DFT results

Calculations on Mo4S7Se (Pm, no. 6) with DFT (LDA) yield an atomic volume of 17.2 Å^3/atom.
With DFT (LDA), we obtain for Mo2S3Te (P3m1, no. 156) (-1% uniaxial strain along [11-20]) an elastic strain energy of 1.248 meV/atom and a uniaxial stress (+ tensile, − compressive) of -2.168 GPa.
Calculations on In2PSb (R3m, no. 160) with DFT-PBE yield an atomic volume of 31.3 Å^3/atom.
With DFT-PBEsol, we obtain for CaMg2Sb2 (P-3m1) (-0.75% biaxial strain in the (0001) plane) a lowest q = 0 optical phonon frequency ν_opt (minus sign if imaginary) of 78.61 cm-1, an orientationally averaged electronic relative permittivity ε_r,∞ of 10.71 and a static refractive index n(0) averaged over directions of 3.272.